Li2CdSiSe3Te (Cm) | optB88-vdW (remark: doubtful) | orientationally averaged effective hole mass (harmonic average) 1.011 m0